Calculations on RhNiMg$_{4}$ (I422) with DFT-r2SCAN yield a shortest Mg–Ni distance of 2.65 Å and a shortest Mg–Rh distance of 2.65 Å. With DFT-r2SCAN, we obtain for Au$_{3}$Ca (P6$_{3}$/mmc) a shortest Au–Au distance of 2.94 Å and a shortest Ca–Au distance of 3.03 Å.